Formula & Symmetry & System & Theory & Remark & Result \\
\hline
Mg$_{4}$Pd$_{5}$Au & P4/mmm, No. 123 & (110) surface, 4.5 Å thick layer & r2SCAN & - & average nearest-neighbor distance 2.651 Å; slab thickness d between the centres of the outermost atoms 2.916 Å; minimum atomic pair distance r$_{min}$ 2.625 Å \\
MgPd$_{5}$Ag$_{4}$ & P4/mmm, No. 123 & (101) surface, 12.3 Å thick layer & HISS & doubtful & work function 4.37 eV \\
BaCu2O4 & I41/a & S substituting for O, 1 in 16 & HSE06 & - & calculated maximum bandgap in the neighbourhood of the Fermi energy 1.646 eV; calculated occupied-unoccupied gap 1.646 eV \\
Cr$_{4}$GeC$_{2}$As & P$\bar{6}$m2, No. 187 & (11$\bar{2}$0) surface, 5.9 Å thick layer & PBEsol & - & calculated band-gap energy 0.00 eV \\